Calculated properties

Formula	Space group	Case	Functional	Remark	Result
bare Mo(110)	-	surface Mo atom (bonded to 10 Mo, and to 3 C and Pt of the adsorbate; 0.2 Å above the adsorbate-free surface's top heavy atom) beside the adsorbed product of the step Pt(MeCp)Me3 → Pt(MeCp)Me2* + Me*, coverage 0.89 per nm²	r2SCAN on r2SCAN+rVV10 geometries	the product may have lower forms	Bader atomic charge q(Mo) in the electronic ground state 0.48 e; net Bader charge of the core-ionized molybdenum atom, core-hole charge included 0.01 e
AbC AcB-stacked antiparallel bilayer SnS₂	-	stacking listed bottom to top, anions in uppercase, symmetric dual-gate doping, electronic temperature 300 K, fixed atomic positions, step = top minus bottom vacuum potential, both extrapolated to the midplane between the outermost atoms	rev-vdW-DF2 with spin-orbit coupling	the same calculation in r2SCAN+rVV10 missed its lab check	ΔV at n_h = 3×10¹³ cm⁻² 5.7 mV; ΔV at n_h = 1×10¹³ cm⁻² 10.7 mV; ΔV at n_h = 0.3×10¹³ cm⁻² 15.5 mV; built-in potential step without free carriers 18.8 mV; potential step ΔV at 0.3×10¹³ cm⁻² electron doping 12.0 mV; potential step ΔV at 1×10¹³ cm⁻² electron doping -0.3 mV
monoclinic HfO2	P21/c	interstitial W, charge -3, spin 1/2, about C1 symmetry, nucleus: Hf with 7 O at 2.05 to 2.24 Å, 4.4 Å from the atom with the most spin	HSE06	hardly checked against measurements for such a metal; this charge is never the stable one; the isotropic part lacks core polarization	¹⁷⁷Hf isotropic hyperfine parameter a_iso 12.0 MHz; dipolar ¹⁷⁷Hf hyperfine coupling constant T (A∥ = a_iso + 2T) 0.70 MHz
bare (100) face of TiN	-	surface Ti atom (bonded to 5 N, and to Si of the adsorbate; level with the adsorbate-free surface's top heavy atom) beside the adsorbed product of the step SiMe2(NMe2)2 → SiMe2(NMe2)* + NMe2*, θ = 0.86 nm⁻²	r2SCAN on r2SCAN+rVV10 geometries	the product may have lower forms	Bader atomic charge q(Ti) in the electronic ground state 1.79 e; net Bader charge of the core-ionized titanium atom, core-hole charge included 1.40 e
amorphous In-Ga-Zn oxide (In:Ga:Zn = 1:1:2)	-	O atom (bonded to 1 In and 2 Ga; 3.64 Å from the defect) at interstitial H (charge +1; as a hydroxyl; nearest metals Zn at 2.6 Å, In at 2.6 Å, In at 2.8 Å, Zn at 2.8 Å and Ga at 3.0 Å)	r²SCAN	such values missed their lab check; a learned potential made the glass	¹⁷O quadrupolar coupling constant C_Q 4.87 MHz; electric field gradient asymmetry parameter 0.30
As vacancy near the Al₂O₃/cation-terminated In₀.₅Ga₀.₅As(001) interface	-	interface 2: lower cation-terminated In₀.₅Ga₀.₅As(001) against Al₂O₃, depth in In₀.₅Ga₀.₅As: 4.8 Å, nearest neighbors of site: 2 Ga + 2 In	HSE06	one site in one model; one charge is only metastable; this method missed its lab check	ε(+1/-1) − E_VBM, In₀.₅Ga₀.₅As 0.64 eV; depth of the (+1/-1) level below the In₀.₅Ga₀.₅As conduction band minimum -0.12 eV; (+1/-1) charge transition level above the VBM of amorphous Al₂O₃ 2.54 eV; E_c − E(+1/-1), amorphous Al₂O₃ 2.90 eV
dissociative attachment of a free electron to ClCN (gas phase, products CN⁻ and Cl)	-	parent molecule: cyanogen chloride	r2SCAN-D4//ωB97X-D3(BJ)	not checked against measurements	0 K thermochemical limit for the reaction 0.66 eV
gas-phase reaction Sn(Me-amd)2 → Sn(Me-amd) + Me-amd	-	Me-amd: N,N'-dimethylacetamidinato	r2SCAN-D4//PBE0-D3(BJ)	not checked against measurements	bond-breaking enthalpy at 298 K 281.4 kJ/mol
monoclinic ZrO2	P21/c	La on Zr's site, charge 0, spin 1/2, about C1 symmetry, nucleus: Zr with 7 O at 2.03 to 2.33 Å, 3.93 Å from the atom with the most spin	DD-PBE0 on HSE06 geometries	a lower, rearranged state exists; the isotropic part lacks core polarization	⁹¹Zr anisotropic hyperfine coupling constant b (A∥ = a + 2b) -3.80 MHz
Cl-substituted beta-Ga₂O₃ (C2/m, O-site fraction 1.67%, dopant concentration 9.5×10²⁰ cm⁻³)	-	periodic array of neutral dopants, site beside 3 Ga (1 of them tetrahedral), at the undoped r2SCAN lattice, no spin-orbit coupling	LAK on r2SCAN geometries	the same calculation in HSE06 missed its lab check	calculated carrier-induced bandgap shift at matched electron density (undoped host, uniform neutralising background) -0.005 eV; increase in the optical gap ΔE_g,opt (undoped host, equal electron density in jellium) 1.024 eV; conductivity effective mass of the undoped host with an equal electron concentration in jellium 0.427 mₑ; bare plasma energy of the jellium-doped host at the same electron density 1.75 eV
α-cristobalite SiO2(101) with 4.9 single silanols per nm²	-	etch step (*O)SiF3 + CF2(g) → SiF3-CF2-*O (CF2 inserting into the Si-O back bond; once the site has reacted with 2 HF), 1.63 nm² cell	HSE06-D3(BJ)//r2SCAN+rVV10	not checked against measurements	reactant adsorption energy (negative if bound) -0.34 eV; E_rxn (product minus isolated reactants) -0.83 eV; reaction energy from separated reactants to product at the most favorable site found -1.00 eV
transfer of N(CH₃)₂ from adsorbed Al(N(CH₃)₂)(Me-amd) onto the Al/Sc-terminated Al₃Sc(111) surface to leave adsorbed Al(Me-amd)	-	Me-amd: N,N'-dimethylacetamidinate	optB88-vdW//rev-vdW-DF2	this method puts whole depositions too far uphill	reaction energy for separately adsorbed reactants and products 0.62 eV
amorphous Ga-Zn-O with Ga:Zn = 1:2	-	Zn atom (bonded to 3 O; to 4 O without the defect; 2.89 Å from the defect) at interstitial H (charge -1; as H on metal; nearest metals Ga at 1.5 Å, Zn at 2.2 Å, Zn at 2.3 Å, Zn at 2.9 Å and Zn at 3.4 Å)	r²SCAN	such values missed their lab check; a learned potential made the glass; usually not the lowest form at this charge	zinc-67 quadrupolar coupling C_Q 45.8 MHz; electric field gradient asymmetry parameter 0.67
tricarbonyl(1,3-cyclohexadiene)ruthenium adsorbed on amorphous Si3N4 with 4.3 NH2 and 4.3 NH per nm²	-	coverage 0.86 per nm², intact	ωB97M-V//r2SCAN+rVV10	not checked against measurements; one small patch, and a learned potential made the glass; the surface is metastable, as it has a lower form	adsorption energy E_ads (negative = exothermic) -0.86 eV
3C-silicon carbide	-	Mn substitutional on C, 1 × 10²⁰ defects per cm³ in the +1 charge state, 2 unpaired spins each, manganese displaced to an interstitial-like position next to its vacated site, excluding scattering by free carriers	HSE06 (partly with r2SCAN force constants) + T-matrix and Boltzmann transport	the same calculation in r2SCAN missed its lab check on dopants that give free carriers; the defect's scattering is probably a little low; leaves out scattering by the defect's spin or reorientation; from a small supercell, whose images affect the defect strongly	average phonon-defect relaxation rate 1/τ at 2 THz, force-constant change only 0.35 ns⁻¹; average phonon-defect relaxation rate 1/τ at 3 THz, force-constant change only 2.1 ns⁻¹; average phonon-defect relaxation rate 1/τ at 4 THz, force-constant change only 9.1 ns⁻¹; average phonon-defect relaxation rate 1/τ at 6 THz, force-constant change only 130 ns⁻¹; average phonon-defect relaxation rate 1/τ at 8 THz, force-constant change only 220 ns⁻¹; average phonon-defect relaxation rate 1/τ at 12 THz, force-constant change only 140 ns⁻¹
amorphous Al2O3 with 7.2 OH per nm²	-	MoOF4 adsorbed on a full inhibitor layer of (dimethylamino)trimethylsilane (bound by SiMe3(NMe2) + H* → SiC3H9* + C2H7N; 2.7 per nm²), less one molecule per cell,, 1.11 nm² cell, gas at 10 Pa	transition-state theory on HSE06-D3(BJ)//r2SCAN+rVV10	not checked against measurements; one patch of a glass that a learned potential made; the slab has a lower form; with estimated vibrations	log10 of the equilibrium fractional coverage by the intact molecule at 400 °C, ignoring reactions -2.6
hexagonal close-packed Ru(0001) with one Si adsorbate per cell	-	surface area per cell: 101 Å²	r²SCAN	not checked against measurements	k∥-conserving fraction of electron reflection 0.68; interband reflection fraction for electrons 0.27
the reaction TiBr2* → TiBr* + Br* on Si-terminated TiSi(210) (axes b < c < a)	-	-	rev-vdW-DF2	this method puts whole depositions too far uphill	reaction energy for separately adsorbed reactants and products 1.06 eV
pristine SrO-terminated (001) facet of SrTiO₃ in its tetragonal phase	-	etch step CH3F(g) → CH3 (on 1 O) + F (on 2 Sr) (CH3F breaking its C-F bond), 1.21 nm² supercell	transition-state theory on r2SCAN+rVV10	not checked against measurements	log10 of the rate per vacant site in s⁻¹ for barrier crossing from the gas phase, 1 Torr and 25 °C -21.9; log10 of the rate per vacant site in s⁻¹ for barrier crossing from the gas phase, 1 Torr and 250 °C -11.5; log10 of the rate per vacant site in s⁻¹ for barrier crossing from the gas phase, 1 Torr and 600 °C -5.7; log10 of the rate coefficient in s⁻¹ for crossing the activation barrier from the adsorbed state, 25 °C -18.5; log10 of the rate coefficient in s⁻¹ for crossing the activation barrier from the adsorbed state, 250 °C -5.4; log10 of the rate coefficient in s⁻¹ for crossing the activation barrier from the adsorbed state, 600 °C 1.7
amorphous In-Ga-O with In:Ga = 2:1	-	In atom (neighbours O at 2.06, 2.09, 2.13, 2.15 and 2.18 Å; nearest metal Ga at 2.88 Å; 4.7 Å from the defect) at an O vacancy holding one H (charge 0; as H on metal; the missing O was bonded to 2 In and 1 Ga; nearest metals In at 1.9 Å, In at 2.0 Å, Ga at 2.7 Å, In at 3.4 Å and In at 3.6 Å)	r²SCAN	not checked against measurements; a learned potential made the glass; it may ionize in a larger cell; this method's Ga and In couplings were 30 to 70% too small in two measured radicals; the isotropic part lacks core polarization; this form is never the stable one in HSE06	isotropic part of the ¹¹⁵In hyperfine tensor 138 MHz; A_min(¹¹⁵In) (hyperfine principal value of smallest magnitude) 137 MHz; A_mid(¹¹⁵In) (hyperfine principal value of intermediate magnitude) 138 MHz; ¹¹⁵In A-tensor principal value (largest by absolute value) 140 MHz
rutile (titania)	-	interstitial Cl atom	DD-RSH-CAM	a lower state may be missing; the guest may have taken a host atom's site; this method missed its lab check	E(+1/-1) - E_VBM 2.45 eV; E_CBM - E(+1/-1) 1.63 eV
gaseous PtO(OH)⁺	-	singlet, cation of: hydroxooxoplatinum	ωB97M-V//ωB97X-D3(BJ)	the triplet is spin-contaminated, so the true gap may differ much	triplet energy relative to the singlet (without ZPE) 0.20 eV
bcc W(110) / 1 atomic plane of bcc Ta(110) / bcc W(110) junction	-	stacking listed from the bottom, up to 2.7% strain, close-packed rows aligned	r2SCAN + Landauer transport	this method missed its lab check on sharp joins of pure metals; an idealized interface	RA product 0.792 fΩ m²; mean electron reflection probability 38.2 %; Landauer–Büttiker conductance per unit area 0.4826 ×10¹⁵ S/m²
elementary step HCN* → CN* + H* over the silicon-terminated (021) facet of C49-phase TiSi₂ (axis convention a < c < b)	-	-	r2SCAN+rVV10//rev-vdW-DF2	not checked against measurements	reaction energy for separately adsorbed reactants and products 0.28 eV